Computed values

Q: What does r2SCAN+U give for rutile-type F2V?
A: The net magnetic moment μ is 0.0 μ_B/atom.